Computed values

crystal  symmetry  functional  result
FeCo₅Al₄  P4/mmm  r2SCAN  mean Bader charge on iron atoms 0.30 e; mean Bader charge on cobalt atoms -1.66 e; mean Bader charge on aluminum atoms 1.99 e
Hf₆NiGa₂  P-62m  r2SCAN  mean Bader charge on hafnium atoms 0.88 e; mean Bader charge on nickel atoms -2.08 e; mean Bader charge on gallium atoms -1.59 e
MnAl₅  I4/mcm  r2SCAN  mean Bader charge on manganese atoms -3.10 e; mean Bader charge on aluminum atoms 0.62 e
CuV₆O₁₅  P1  r²SCAN+U  mean Bader charge on copper atoms 1.20 e; mean Bader charge on vanadium atoms 2.29 e; mean Bader charge on oxygen atoms -1.00 e
Ba₂RhN  I-42d  r²SCAN+rVV10  mean Bader charge on barium atoms 0.92 e; mean Bader charge on rhodium atoms -0.53 e; mean Bader charge on nitrogen atoms -1.31 e
Rb₃PaU₂S₆  C2/m  r²SCAN+rVV10  mean Bader charge on rubidium atoms 0.78 e; mean Bader charge on protactinium atoms 2.07 e; mean Bader charge on uranium atoms 1.86 e; mean Bader charge on sulfur atoms -1.36 e
CsYP₂S₇  P2₁/c  r²SCAN+rVV10  mean Bader charge on cesium atoms 0.84 e; mean Bader charge on yttrium atoms 2.05 e; mean Bader charge on phosphorus atoms 1.65 e; mean Bader charge on sulfur atoms -0.88 e
Rb₂NaVSe₄  Fddd  r²SCAN+rVV10  mean Bader charge on rubidium atoms 0.82 e; mean Bader charge on sodium atoms 0.84 e; mean Bader charge on vanadium atoms 1.43 e; mean Bader charge on selenium atoms -0.98 e